Computed values

With PBEsol on r2SCAN+rVV10 geometries, we obtain for 180° domain wall on (010) in ferroelectric orthorhombic Pca2_1 Hf<sub>0.5</sub>Zr<sub>0.5</sub>O<sub>2</sub> with Ti substituted for Hf at the wall (tetragonal distortion pattern retained, polar layers in registry, cations ordered in alternating (001) planes, q = 0, defect at fractional coordinates (0, 0, 0) of the nonpolar parent, 53 Å² of wall per defect, wall migration without O atoms leaving their cation tetrahedra) (remark: not checked against measurements) an easier-direction activation barrier for a domain-wall step across the defect of 0.097 eV, a barrier to the wall stepping through the defect in the less favourable direction of 0.160 eV, a ΔE<sub>barrier</sub> for the DW to pass the defect, overall, easier direction of 0.317 eV, an overall activation energy for the domain wall to cross the defect, harder direction of 0.317 eV and an activation energy for motion of an equal area of pristine domain wall of 0.127 eV.